First-principles data

DFT (r2SCAN) gives SrH₂F₄ in Fddd a V/N of 12 Å3/atom.
DFT (PBEsol) predicts that the (110) surface of HfFePtAl in F-43m (4.4 Å film) has a work function Φ of 4.2 eV.
MACE-MPA-0 (machine-learned potential) gives Zr5Ru4Cu in P4/mmm (remark: without LO-TO splitting) a highest phonon wavenumber at q = 0 (without LO–TO splitting) of 236 cm^-1.
PET-OMat-S (machine-learned potential) gives substitutional Rb on the K site in CsKZnSn in Amm2 (on 1 of 8 sublattice sites) a ΔE_sub of 0.0 eV.
DFT (PBEsol) gives Hf₂Ta₃WSn₂ in Pm a density of states N(E) averaged over approximately EF ± 0.4 eV of 0.706 states/eV per atom and a mixing enthalpy with respect to P21/m HfW₂Sn and P21/m HfTa₂Sn of -28.65 meV/atom.
DFT (PBEsol) gives substitutional Bi on the Te site (site 2 of 2) in RbTe in P6̄2m (on 1 of 18 sublattice sites) a total magnetic moment per cell of 1 Bohr magnetons and a maximum spin magnetic moment on a single atom of 0.308 Bohr magnetons.
DFT (PBEsol) predicts that a neutral Hf vacancy in HfIr4Al3 in P4/mmm (32-atom cell) has a density of states N(E) averaged over approximately EF ± 0.4 eV of 0.290 states/eV per atom.
DFT (PBEsol) gives a (101̄1) slab of Fe₄Co₃ in R3̄m (d_slab = 10.1 Å) an E_surf of 3.1 J/m2.
hybrid DFT (HSE06) predicts that a neutral O interstitial in NiSO4 in Cmcm (48-atom cell, from the pure elements) (remark: not the ground state) has a defect formation energy of 2.6 eV.
DFT (r2SCAN) gives a (101) slab of Hf₄Ru₅Sn in P4/mmm (d_slab = 9.5 Å) a work function Φ of 3.6 eV.
hybrid DFT (HSE06) gives Mg₃Y₂Sc in P4/mmm a calculated energy band gap of 0.0 eV.
DFT (PBEsol) predicts that a (010) film of Mg2NiGa3 (about 8 Å thick (on the ordered crystal's own axes), with Cd for the outermost Mg) (remark: doubtful) has a density of states N(E) averaged over approximately EF ± 0.2 eV of 0.397 states/eV per atom.
DFT (PBEsol) gives MoIr2Rh in Cmcm a density of states N(E) averaged over approximately EF ± 0.4 eV of 0.680 states/eV per atom.
DFT (r2SCAN) predicts that Mn substituting for Pt in NiAs-type PtSn in P63/mmc (6.25% Mn) has a lattice parameter a of 4.142 angstrom, a length of lattice vector c of 5.472 angstrom, an average distance from the dopant site to its 8 nearest neighbors of 2.754 angstrom and a ΔV/V (per-atom volumes) of 0.198 %.
r²SCAN+SOC predicts that neutral Ti on the Cu site in TiRhPdCu in Pmmm (32-atom cell, chemical potentials of the pure elements) (remark: doubtful: it includes the strain energy of another functional's geometry) has a defect formation energy of 0.3 eV.
DFT (PBEsol) gives Sn₄Sb₃Te in Cmmm a density of states N(E) averaged over approximately EF ± 0.4 eV of 0.476 states/eV per atom.
PET-OMAD-S (machine-learned potential) predicts that Ti₃Pd₄ in I4/mmm (remark: without LO-TO splitting) has a highest phonon wavenumber at q = 0 (without LO–TO splitting) of 269 cm^-1.
DFT (r2SCAN) predicts that CsRbLiCdF₆ in F4̄3m has a formation enthalpy of -2.6 eV/atom.
hybrid DFT (HSE06) gives a (110) slab of MgCo₅Ga₄ in P4/mmm (d_slab = 6.1 Å) a density of states N(E) averaged over approximately EF ± 0.2 eV of 0.222 states/eV per atom, a near-EF spin polarization of 26.55 % and a maximum spin magnetic moment on a single atom of 1.740 Bohr magnetons.
DFT (PBEsol) predicts that substitutional Se on the N site (next to 1 Al, 2 Ga and 1 Sc) in ScGa₂AlN₄ in Amm2 (on 1 of 16 sublattice sites) has a ΔE_sub of 3.0 eV.
r²SCAN+D3(BJ) gives substitutional Cd on the B site (site 2 of 2) in β-calcium tetraborate (on 1 of 16 sublattice sites) a calculated widest band gap in the vicinity of the Fermi level of 4.903 eV and a calculated E_LUMO − E_HOMO of 0.799 eV.
hybrid DFT (HSE06) predicts that LaY₃Ni₈ in Cm has a density of states N(E) averaged over approximately EF ± 0.4 eV of 0.370 states/eV per atom.
DFT (r2SCAN) predicts that Sn2GeSi in Pm has a density of states N(E) averaged over approximately EF ± 0.4 eV of 0.062 states/eV per atom.
hybrid DFT (HSE06) predicts that substitutional Zn on the In site in La₄InTe₃ in I4/mmm (on 1 of 4 sublattice sites) has a ΔE_sub of 0.8 eV.
r²SCAN+D3(BJ)+SOC gives the (110) surface of BaHg2 in Imma (10.8 Å film) (remark: doubtful: it includes the strain energy of another functional's geometry) an E_surf of 0.7 J/m2.
HSE06+D3(BJ) gives In₄S₃Se₃ in Pm a conduction-band effective mass of 0.17 mₑ.
optB88-vdW gives Sn4Ge4Se7S in P1 (remark: doubtful: it includes the strain energy of another functional's geometry) a mixing enthalpy with respect to P21/c SnGeS₂ and P21/c SnGeSe₂ of 2.548 meV/atom.
DFT-LDA predicts that a (100)-oriented slab of HfTa₂Al₂ (about 11 Å thick, orientation given in the ordered crystal's axes, with indium in place of the outermost aluminum) has a calculated energy band gap of 0.0 eV.
hybrid DFT (HSE06) predicts that a (110) slab of TaNb₂W₈ in C2/m (d_slab = 9.3 Å) (remark: doubtful: it includes the strain energy of another functional's geometry) has an E_surf of 4.1 J/m2.
optB88-vdW gives Ta₂WMo₂Si₃ in C2/c a density of states N(E) averaged over approximately EF ± 0.4 eV of 0.505 states/eV per atom.
AM05 predicts that a (0001) slab of Mn₃N₂ (manganese(II) nitride) in R3̄c (d_slab = 9.1 Å) has a magnetic moment per atom of 1.1 μB per atom.
DFT (PBEsol) gives V substituting for Hf in Hf4SiP in P4/mcc (1 in 16) a density of states N(E) averaged over approximately EF ± 0.4 eV of 0.457 states/eV per atom.